Simulation summary

LiCuSe (P63/mmc) / GGA-PBEsol / compression modulus 52 GPa
In3Sn5 (#47) / PBEsol+D3(BJ) / electronic density of states near the Fermi level (within about 0.2 eV) 0.483 states/eV per atom